{"formula": "half-Heusler HfPtGe", "sg": "F-43m", "case": "+1.2% uniaxial strain along [001]", "xc": "PET-OMAD-S (machine-learned potential)", "frequency of the lowest Γ-point optical mode (negative values denote imaginary frequencies) [cm⁻¹]": 166.5, "directionally averaged lattice thermal conductivity κ_L at room temperature [W m⁻¹ K⁻¹]": 16.62, "300 K lattice thermal conductivity (LTC) transverse to the c axis [W m⁻¹ K⁻¹]": 16.76, "lattice contribution to the c-axis thermal conductivity at room temperature [W m⁻¹ K⁻¹]": 16.34, "average lattice thermal conductivity of the isotopically pure crystal at room temperature [W m⁻¹ K⁻¹]": 16.99}
{"formula": "CrFe4Cu", "sg": "F-43m", "xc": "PET-OMat-S (machine-learned potential)", "frequency of the lowest Γ-point optical mode (negative values denote imaginary frequencies) [cm⁻¹]": 91.71}
{"formula": "BaSb2O6", "sg": "P4/mmm", "xc": "MACE-MPA-0 (machine-learned potential)", "frequency of the lowest Γ-point optical mode (negative values denote imaginary frequencies) [cm⁻¹]": 65.76}
{"formula": "In2GaAlP4", "sg": "Pm", "case": "-1% uniaxial strain along [010]", "xc": "GFN1-xTB (tight binding)", "frequency of the lowest Γ-point optical mode (negative values denote imaginary frequencies) [cm⁻¹]": 44.03}
{"formula": "ordered InP0.75Sb0.25", "sg": "R3m", "xc": "DFT-r2SCAN", "frequency of the lowest Γ-point optical mode (negative values denote imaginary frequencies) [cm⁻¹]": 33.23}
{"formula": "WCo", "sg": "Pmma", "xc": "PET-MAD-S 1.6 (machine-learned potential)", "frequency of the lowest Γ-point optical mode (negative values denote imaginary frequencies) [cm⁻¹]": 41.10}
{"formula": "ZrNbN2", "sg": "P-6", "xc": "PET-MAD-S 1.6 (machine-learned potential)", "frequency of the lowest Γ-point optical mode (negative values denote imaginary frequencies) [cm⁻¹]": 197.5}
{"formula": "B6Sb5P", "sg": "P31m", "xc": "r2SCAN+D3(BJ)-ATM", "frequency of the lowest Γ-point optical mode (negative values denote imaginary frequencies) [cm⁻¹]": 103.3}
{"formula": "LiAgGa2Te4", "sg": "I-4", "xc": "MACE-MPA-0 (machine-learned potential)", "frequency of the lowest Γ-point optical mode (negative values denote imaginary frequencies) [cm⁻¹]": 38.25}
{"formula": "CaPt2GaSi", "sg": "I4mm", "xc": "PET-OMat-S (machine-learned potential)", "frequency of the lowest Γ-point optical mode (negative values denote imaginary frequencies) [cm⁻¹]": 76.95}
{"formula": "Ba2MgS2Cl2", "sg": "I4/mmm", "xc": "DFT-PBEsol", "frequency of the lowest Γ-point optical mode (negative values denote imaginary frequencies) [cm⁻¹]": 35.58, "one-third of the trace of the high-frequency dielectric tensor": 4.153, "directionally averaged long-wavelength refractive index": 2.038, "linear birefringence (e-ray index minus o-ray index)": -0.064}
{"formula": "BaMg4GeSi2", "sg": "P4/mmm", "xc": "DFT-PBEsol", "frequency of the lowest Γ-point optical mode (negative values denote imaginary frequencies) [cm⁻¹]": 90.77}
{"formula": "CdGa2GeAs4", "sg": "I-42m", "xc": "DFT-PBEsol", "frequency of the lowest Γ-point optical mode (negative values denote imaginary frequencies) [cm⁻¹]": 55.67}
{"formula": "HfSnO4", "sg": "Cmmm", "case": "at 6 GPa", "xc": "DFT-PBEsol", "frequency of the lowest Γ-point optical mode (negative values denote imaginary frequencies) [cm⁻¹]": 92.18, "directionally averaged lattice thermal conductivity κ_L at room temperature [W m⁻¹ K⁻¹]": 31.34, "average lattice thermal conductivity of the isotopically pure crystal at room temperature [W m⁻¹ K⁻¹]": 31.91}
{"formula": "Rb2KTcO4", "sg": "I-4", "case": "at 5 GPa", "xc": "DFT-r2SCAN", "frequency of the lowest Γ-point optical mode (negative values denote imaginary frequencies) [cm⁻¹]": 83.12, "one-third of the trace of the high-frequency dielectric tensor": 3.283, "directionally averaged long-wavelength refractive index": 1.812}
{"formula": "KNaS", "sg": "P63/mmc", "xc": "DFT-PBEsol", "remark": "doubtful", "frequency of the lowest Γ-point optical mode (negative values denote imaginary frequencies) [cm⁻¹]": -64.06}